First-principles data

Within LAK on r²SCAN geometries, an In atom (neighbours O at 2.08, 2.13, 2.13, 2.22 and 2.39 Å; nearest metal Zn at 3.13 Å; 2.81 Å from the defect) at an O vacancy holding one H (charge 0; as H on metal; the missing O was bonded to 3 In and 1 Ga; nearest metals In at 1.9 Å, Zn at 2.1 Å, In at 2.3 Å, Ga at 3.0 Å and Ga at 3.5 Å) in amorphous InGaZnO4 of low density (5.53 g/cm³) (remark: not checked against measurements; a learned potential made the glass; the isotropic part lacks core polarization; this form is never the stable one in HSE06) is found to have an isotropic ¹¹⁵In hyperfine coupling of 271 MHz, a principal ¹¹⁵In hyperfine value (smallest in size) of 265 MHz, a principal ¹¹⁵In hyperfine value (middle in size) of 265 MHz and a principal ¹¹⁵In hyperfine value (largest in size) of 284 MHz.